Simulation summary

Compound	System	Theory	Remark	Dissociation energy at 0 K [eV]
the gas-phase dissociation CF2I⁺ → CF2⁺ + I	-	ωB97M-V//ωB97X-D3(BJ)	not checked against measurements	4.00
removal of one neutral chlorine atom from C₂H₃Cl⁺ in vacuum to leave C₂H₃⁺	parent molecule: chloroethylene	ωB97M-V//ωB97X-D3(BJ)	not checked against measurements	2.78
gas-phase dissociation TiCp(OMe)3⁺ → Ti(OMe)3⁺ + Cp	-	ωB97M-V//ωB97X-D3(BJ)	not checked against measurements	1.65
AlI⁻ + Cl dissociation channel of isolated AlClI⁻	-	ωB97M-V//ωB97X-D3(BJ)	not checked against measurements	5.21
gas-phase dissociation ZrMe⁻ → Zr⁻ + CH3	-	ωB97M-V//ωB97X-D3(BJ)	not checked against measurements; an atom's spin-orbit lowering may be too small	2.93
the gas-phase dissociation HfH(NMe2)2⁺ → HfH(NMe2)⁺ + NMe2	-	ωB97M-V//ωB97X-D3(BJ)	not checked against measurements	4.56
gas-phase dissociation SnMe3(NHMe)⁺ → SnMe3 + NHMe⁺ (rearranged)	-	ωB97M-V//ωB97X-D3(BJ)	not checked against measurements	1.46
the gas-phase dissociation AlMe2(PH3)⁺ → AlMe2⁺ + PH3	-	ωB97M-V//ωB97X-D3(BJ)	not checked against measurements	1.22
gas-phase reaction Ta(SiH₃)Cl₄⁻ → Ta(SiH₃)Cl₃ + Cl⁻	-	ωB97M-V//ωB97X-D3(BJ)	not checked against measurements	2.71
reaction BOF₂⁺(g) → BOF(g) + F⁺(g)	-	ωB97M-V//ωB97X-D3(BJ)	not checked against measurements	7.45
gas-phase dissociation Ti(MeCp)F3⁺ → TiF3⁺ + MeCp	-	ωB97M-V//ωB97X-D3(BJ)	not checked against measurements	3.46
gas-phase dissociation GaMe(PH3)⁺ → Ga(PH3)⁺ + CH3	-	ωB97M-V//ωB97X-D3(BJ)	not checked against measurements	0.91